Calculated properties

protolytic elimination of CH3CHCH2 from Ni(CH2CHCH2)2 + CH3SH to form Ni(CH2CHCH2)(CH3S) in the gas phase
functional: PW6B95-D3(BJ)//ωB97X-D3(BJ)
remark: the same calculation in ωB97M-V missed its lab check on transition metals' reaction enthalpies
enthalpy of reaction at 298 K: 6.9 kJ mol⁻¹

single interstitial Co atom in a-GeSe, in the +2 charge state, mean over the most stable site of each cell
functional: r²SCAN
remark: this method missed its lab check; a learned potential made the glass
distance between Co and the closest atom: 2.29 angstrom

a-InGaZnO (In:Ga:Zn = 3:1:2), O atom (bonded to 2 In and 1 Ga; to 3 In and 1 Ga without the defect; 2.49 Å from the defect) at an O vacancy with one H 2.8 Å away (charge -1; as H on metal; the missing O was bonded to 1 In, 1 Ga and 2 Zn; the metals nearest to the vacant site are Ga at 1.5 Å, In at 1.8 Å, Zn at 2.7 Å, Zn at 2.9 Å and Zn at 3.0 Å)
functional: r²SCAN
remark: not checked against measurements; a learned potential made the glass; it may ionize in a larger cell; metals trap two of the electrons, and in HSE06 such forms are almost never as stable as charge +1; without the cell's charged background, about 0.2 eV higher per unit of positive charge; with the core hole its sign may differ
initial-state O 1s core-level binding energy shift relative to the O average in the defect-free film: 0.02 eV
initial-state ΔBE(O 1s) vs. the same atom without the defect: -0.18 eV

a-In-Zn-O (cation ratio In:Zn = 1:3), Zn atom (neighbours O at 1.95, 2.02 and 2.15 Å; H at 1.63 Å; nearest metal Zn at 3.09 Å; 1.63 Å from the defect) at two interstitial H from a split H2 (charge 0; as one H on metal and a hydroxyl; the metals nearest to either H are Zn at 1.6 Å, Zn at 1.7 Å, Zn at 2.5 Å, Zn at 2.5 Å and In at 2.7 Å)
functional: r²SCAN
remark: not checked against measurements; a learned potential made the glass; includes a lasting rearrangement of the glass; with the core hole its sign may differ
initial-state Zn 1s core-level binding energy shift relative to the Zn average in the defect-free film: 0.52 eV
initial-state ΔBE(Zn 1s) vs. the same atom without the defect: 0.22 eV

cubic OsAl (Pm-3m, #221), vacancy-mediated Rh diffusion, substitutional on the Al site, paired with V_Al
functional: optB86b-vdW on r²SCAN geometries
remark: not checked against measurements; a lower, disordered structure isn't counted; an upper bound; activation energies built on it missed their lab check
migration barrier in all three dimensions: 4.27 eV
E_saddle,max (solute hops) − E_min (solute–vacancy pair): 1.99 eV

monoclinic HfO2 (P21/c), Ca on Hf's site next to interstitial Li, charge 0, spin 1/2, about C1 symmetry, nucleus: Ca with 7 O at 2.21 to 2.41 Å and 1 Li at 2.34 Å, part of the defect, 2.36 Å from the atom with the most spin
functional: r²SCAN on HSE06 geometries
remark: this charge is never the stable one; the isotropic part lacks core polarization
⁴³Ca Fermi contact coupling: -1.94 MHz
anisotropic ⁴³Ca hyperfine constant b (A∥ = a + 2b): -1.64 MHz

amorphous InGaZnO4 with 6.9 OH/nm², band of the Ga-O stretch of OH bonded to Ga (2 modes per cell) at the reacting site after the step O-HfCl3* + H2O → O-HfCl2(OH)* + HCl (earlier: HfCl4 binds at O-H and loses Cl as HCl), 1.2 nm² surface cell
functional: GGA-PBEsol
remark: not checked against measurements; one small patch, and a learned potential made the glass; other bonds also changed, which the equation doesn't show; the product may have lower forms
I_IR per cell (E ⊥ surface): 16 km/mol

amorphous Ga2O3 (a-Ga2O3), O atom (bonded to 3 Ga; 3.55 Å from the defect) at interstitial H (charge -1; as a hydroxyl; nearest metals Ga at 2.4 Å, Ga at 2.5 Å, Ga at 2.6 Å, Ga at 2.6 Å and Ga at 2.9 Å)
functional: r²SCAN
remark: such values missed their lab check; a learned potential made the glass; metals trap two of the electrons; includes a lasting rearrangement of the glass
C_Q(¹⁷O): 4.74 MHz
electric field gradient asymmetry parameter: 0.26

(101) surface of α-cristobalite SiO2 with 4.9 Q³ silanols/nm², gain peak (mostly the O-H stretch of weakly hydrogen-bonded OH bonded to Si) in the infrared difference spectrum (after less before, reacting groups only, field normal to the surface, 20 cm-1 line width) of the step O-HfI3* + H → O-HfI2* + HI (earlier: HfI4 binds at O-H and loses I as HI), 1.6 nm² surface cell
functional: r²SCAN+rVV10
remark: such values missed their lab check in r2SCAN+rVV10; the product may have lower forms
harmonic vibrational frequency: 3552 1/cm

N substituting for one Ti atom 2.2 Å below the (100) surface of TiN, N does not stay on-site when relaxed
functional: rev-vdW-DF2
shortest N–Ti distance: 2.06 angstrom

Ni(CH2CHCH)Cp adsorbed on Al-terminated Ni2Al3(10-11)
functional: rev-vdW-DF2
remark: this method missed its lab check; some starts fell apart, so it may be short-lived
E_form (ref. Ni(s), CH4(g), H2(g)): 6.76 eV

gaseous IrCp(vtms), name: (cyclopentadienyl)(vinyltrimethylsilane)iridium
functional: B2GP-PLYP-D3(BJ)//ωB97X-D3(BJ)
remark: not checked against measurements
first vertical ionization energy: 6.55 eV
adiabatic ionization energy: 6.32 eV
AEA (anion rearranges): 0.82 eV
anion VDE (rearranged anion structure): 1.32 eV

a single Ta adatom on graphene under 3% of biaxial tension
functional: r²SCAN+rVV10
shortest interatomic distance to C at the equilibrium adsorption site (lowest in energy): 2.38 angstrom
adatom height at the lowest-energy site, relative to the outermost atom of the clean surface: 1.84 angstrom
QTAIM (Bader) charge at the minimum-energy site: 0.85 e
magnitude of the Hirshfeld atomic spin population N↑ − N↓ of the adatom at the minimum-energy site: 2.97 μ_B

single F atom inserted into amorphous Hf41Si11N48, single periodic cell, energetically preferred site, surrounded by Hf at 2.10 Å, Hf at 2.15 Å, N at 2.67 Å, static energies without ZPE
functional: r²SCAN
remark: not checked against measurements; a learned potential made the glass
energy change per atom on dissolving from F2 gas into the most stable site: -6.05 eV

lone Au atom adsorbed on Cu(100) with both in-plane lattice constants expanded by 3%
functional: r²SCAN+rVV10
minimum adatom–Cu distance at the TS of the lowest-barrier hop: 2.43 angstrom
height above the topmost atom of the clean surface at the saddle point of the lowest-barrier hop: 1.96 angstrom
net Bader charge at the saddle point of the lowest-energy hopping path: -0.37 e
absolute value of the Hirshfeld-projected spin moment on the adatom, easiest-hop TS: 0.00 μ_B

Pt(111)-(2×2) with 0.25 ML of O in fcc sites, surface O atom (bonded to H and Pt; 0.9 Å above the adsorbate-free surface's top heavy atom) beside the adsorbed product of the step Ru(dmbd)(CO)3 → C9H9O3Ru* + H* (Ru(dmbd)(CO)3 dissociates at a C-H bond of one of the diene's methyls; dmbd = 2,3-dimethylbutadiene), adsorbate coverage of 0.94 per nm²
functional: r²SCAN ΔSCF on r²SCAN+rVV10 geometries
remark: its lab check passed, but had no case like this; the program warned about the relaxation's electronic state; the product may have lower forms
O 1s core-level binding energy (CLBE, Fermi-level reference, aligned to one measured peak): 529.48 eV

SiH3N(CH3)2* → N(CH3)2* + SiH3* on silicon-terminated tetragonal MoSi2(112) with 5.6 preadsorbed I/nm², supercell area of 1.24 nm²
functional: harmonic transition-state theory on RPBE//rev-vdW-DF2
remark: the surface itself rearranges; the layer rearranges into a higher form than its reference, and a lower one may exist; the search may have missed a lower arrangement of the layer; may be too fast, as any rise to the separated fragments isn't counted; the reactant is unbound in this method, so this means little
log10 k_fwd (s⁻¹) at 200 °C: -1.5
log10 k_fwd (s⁻¹) at 300 °C: 1.0
log10 k_fwd (s⁻¹) at 400 °C: 2.8

beta-silicon nitride, Si-site Ag, charge +1, spin 2, about Cs symmetry, nucleus: Si with 4 N at 1.71 to 1.74 Å, 4.14 Å from the atom with the most spin, mean of 2 alike
functional: DD-PBE0 on HSE06 geometries
remark: the ground state is unsure; the isotropic part lacks core polarization
A_iso(²⁹Si): 5.29 MHz
silicon-29 dipolar hyperfine coupling constant (A∥ − A_iso)/2: -0.29 MHz

GaAs (gallium(III) arsenide) (F-43m, #216), periodically ordered alloy containing 1 Sb_As per 8 As lattice sites, F-43m Ga8As7Sb cell, zero net charge, [111] tensile loading, transverse and shear stresses relaxed
functional: r²SCAN
remark: not checked against measurements; earlier instabilities weren't tested
theoretical tensile strength, taken at the first true-stress peak: 12.2 GPa
engineering strain at the peak of the tensile stress–strain curve: 15 %
relative change in ideal tensile strength (ITS) compared with the undoped material: -6.9 %

a-InGaZnO (In:Ga:Zn = 4:2:3), Ga atom (bonded to 4 O; 3.57 Å from the defect) at interstitial H (charge -1; as a hydroxyl; nearest metals Zn at 2.4 Å, In at 2.7 Å, In at 2.8 Å, In at 2.8 Å and Ga at 3.4 Å)
functional: LAK on r²SCAN geometries
remark: such values missed their lab check; a learned potential made the glass; it may ionize in a larger cell; metals trap two of the electrons, and in HSE06 such forms are almost never as stable as charge +1; includes a lasting rearrangement of the glass
⁷¹Ga quadrupolar coupling constant C_Q: 10.5 MHz

the reaction Si3H8* + Cl* → SiH3SiH2SiH2* + HCl* on Co/Si-terminated CoSi(100) precovered with 8.5 Cl per nm², 1.17 nm² cell
functional: harmonic transition-state theory on rev-vdW-DF2
remark: this method missed its lab check on clean surfaces' barriers; the surface itself rearranges; it may split as it lands; the layer rearranges into a higher form than its reference, and a lower one may exist; the barrier may be too high, as the path starts above the reactants' lowest state
log10 of the forward reaction rate per site in s⁻¹ at unit coverages and 200 °C: -8.9
log10 of the forward reaction rate per site in s⁻¹ at unit coverages and 300 °C: -5.4
log10 of the forward reaction rate per site in s⁻¹ at unit coverages and 400 °C: -3.0

cubic NiAl (nickel monoaluminide) (Pm-3m, #221), Al-site Nb
functional: optB86b-vdW on r²SCAN geometries
remark: not checked against measurements
solution energy of Nb relative to bulk Nb and bulk Al: 1.48 eV

initially clean Al(110) with 26.7 O atoms added per nm², recoil ejection of O from the surface, momentum imparted along the outward normal to the topmost atom, O, held to the surface by 2 O-Al bonds, 0.90 nm² surface cell at 0 K
functional: r²SCAN molecular dynamics
remark: this method missed its lab check on differences between elements' cohesive energies; from the kinematics of one elastic head-on hit from behind, so not a sputtering threshold
binary-collision lower limit on the He ion energy needed for the threshold recoil: 16.1 eV
binary-collision lower limit on the Ne ion energy needed for the threshold recoil: 10.4 eV
binary-collision lower limit on the Ar ion energy needed for the threshold recoil: 12.6 eV
binary-collision lower limit on the Kr ion energy needed for the threshold recoil: 19.1 eV
binary-collision lower limit on the Xe ion energy needed for the threshold recoil: 26.6 eV
minimum electron kinetic energy needed to reach the recoil threshold: 70.2 keV

a-InGaZnO (In:Ga:Zn = 2:1:3), Zn atom (bonded to 4 O; 3.83 Å from the defect) at an O vacancy (charge 0; the missing O was bonded to 1 In and 2 Zn; nearest metals Zn at 1.2 Å, In at 1.8 Å, Zn at 2.5 Å, Zn at 3.3 Å and Zn at 3.3 Å)
functional: r²SCAN
remark: not checked against measurements; a learned potential made the glass; with the core hole its sign may differ
initial-state Zn 1s core-level binding energy shift relative to the Zn average in the defect-free film: -0.28 eV
initial-state ΔBE(Zn 1s) vs. the same atom without the defect: 0.13 eV

amorphous Ga-Zn oxide (Ga:Zn = 5:1), Ga atom (bonded to 4 O; to 5 O without the defect; 3.85 Å from the defect) at interstitial H (charge -1; as H on metal; nearest metals Ga at 1.5 Å, Zn at 2.0 Å, Ga at 3.0 Å, Ga at 3.3 Å and Ga at 3.3 Å)
functional: LAK on r²SCAN geometries
remark: such values missed their lab check; a learned potential made the glass; usually not the lowest form at this charge; includes a lasting rearrangement of the glass
⁷¹Ga quadrupolar coupling constant C_Q: 28.8 MHz

Ag in the symmetric tilt Σ3(111)/[1-10] GB of fcc Rh, A = 0.75 nm² per solute
functional: RPBE
remark: the same calculation in r2SCAN missed its lab check
E_seg,min (from a bulk Rh substitutional site, negative if bound): -0.08 eV

gaseous SeMe(iPr), name: isopropyl(methyl)selenium
functional: binary-encounter-Bethe (BEB) theory on G0W0 levels//ωB97X-D3(BJ)
remark: not checked against measurements
total electron-impact ionization cross section at 70 eV: 17.0 Å²
total electron-impact ionization cross section at 100 eV: 16.1 Å²
total electron-impact ionization cross section at 200 eV: 12.4 Å²
total electron-impact ionization cross section at 500 eV: 7.04 Å²
total electron-impact ionization cross section at 1000 eV: 4.22 Å²

ferroelectric o-phase (Pca21) Hf0.5Zr0.5O2 (001) layer between two grounded Ti-terminated TiN (111) contacts, 8 cation planes thick, ordered alloy, rock-salt TiN strained to fit the film, abrupt single-domain model, polarization counted from cubic fluorite, with Y in place of all the outermost cations and 1/2 O removed for each outermost cation at its top interface
functional: spin-polarized r²SCAN+rVV10 on geometries relaxed without spin
remark: not checked against measurements
areal energy difference ΔE/A (polarised up minus polarised down): -0.61 J/m²

a-InGaZnO (In:Ga:Zn = 1:4:1), Ga atom (bonded to 4 O; 3.79 Å from the defect) at an O vacancy (charge +2; the missing O was bonded to 3 Ga; nearest metals Ga at 2.4 Å, Ga at 2.8 Å, Ga at 2.9 Å, Ga at 3.2 Å and Ga at 3.3 Å)
functional: LAK on r²SCAN geometries
remark: such values missed their lab check; a learned potential made the glass; includes a lasting rearrangement of the glass
⁷¹Ga quadrupolar coupling constant C_Q: 14.6 MHz

hexagonal Be (beryllium) (P6_3/mmc, #194), under [10-10] uniaxial tensile stress
functional: r²SCAN
deformation energy ΔE at 1% strain in tension: 0.8 meV per atom
deformation energy ΔE at 2.5% strain in tension: 4.8 meV per atom
deformation energy ΔE at 5% strain in tension: 18.4 meV per atom
deformation energy ΔE at 7.5% strain in tension: 39.7 meV per atom
deformation energy ΔE at 10% strain in tension: 67.5 meV per atom
deformation energy ΔE at 12.5% strain in tension: 100.8 meV per atom

polar orthorhombic (Pca21) HfO2 with Y on 12.5% of the cation sites and Mo on 6.25% of the cation sites, stress-free, one quasi-random Hf26Y4Mo2O64 cell
functional: GGA-PBEsol
remark: not checked against measurements
orientationally averaged ε_∞: 5.31

P in-diffusion at Al-terminated Al3Ti(110), 1.4 P atoms/nm², from the lowest-energy site within 2.15 Å below the surface to the lowest-energy site at a depth of 2.15–5 Å
functional: BEEF-vdW on rescaled rev-vdW-DF2 geometries
remark: not checked against measurements; a host atom moved far off its site; metastable, as a structure with a displaced host atom lies over 1 eV lower; the saddle leads to a state with a displaced host atom; not the effective barrier, as the route passes a lower minimum that would trap the atom
saddle-point energy relative to the initial site, ZPE not included: 0.67 eV